Within r2SCAN+rVV10, Lu₂CCl₂ (space group R3̄m) is found to have a Bader partial charge averaged over Lu sites of 1.89 e, a Bader partial charge averaged over C sites of -2.27 e and a Bader partial charge averaged over Cl sites of -0.75 e. Cs₄Mg₂PbSn (space group Amm2) was studied in r²SCAN, where its average Bader volume per Cs atom equals 46.5 Å³, its average Bader volume per Mg atom equals 22.0 Å³, its average Bader volume per Pb atom equals 79.5 Å³ and its average Bader volume per Sn atom equals 78.6 Å³. fergusonite erbium niobate was studied in r²SCAN, where its average Bader volume per Er atom equals 12.0 Å³, its average Bader volume per Nb atom equals 9.5 Å³ and its average Bader volume per O atom equals 12.6 Å³. Zr3CrCo8 (space group R3m) was studied in r²SCAN, where its average Bader volume per Zr atom equals 13.5 Å³, its average Bader volume per Cr atom equals 12.9 Å³ and its average Bader volume per Co atom equals 13.6 Å³. Y₃ScGa₂ (space group Ibam) was studied in r²SCAN, where its per-atom electron population of the occupied Ga(4p) states equals 2.7 and its barycentre of the filled part of the Ga 4p band referenced to the Fermi energy equals -1.47 eV. Within HSE, LiCrSnCl₆ (space group P3̄1c) is found to have a theoretical band gap of 2.4 eV. Sc3PtIn2 (space group Cmmm) was studied in r²SCAN, where its per-atom electron population of the occupied Sc(3d) states equals 1.8, its barycentre of the filled part of the Sc 3d band referenced to the Fermi energy equals -2.13 eV, its per-atom electron population of the occupied Pt(5d) states equals 9.0, its barycentre of the filled part of the Pt 5d band referenced to the Fermi energy equals -3.78 eV, its per-atom electron population of the occupied In(5s) states equals 1.2 and its barycentre of the filled part of the In 5s band referenced to the Fermi energy equals -6.12 eV. DyRe2 (space group P63/mmc) was studied in r²SCAN, where its ε2^inter(0.5 eV) equals 73, its ε2^inter(0.75 eV) equals 74, its ε2^inter(1 eV) equals 51, its ε2^inter(1.25 eV) equals 49, its ε2^inter(1.5 eV) equals 39 and its ε2^inter(2 eV) equals 27.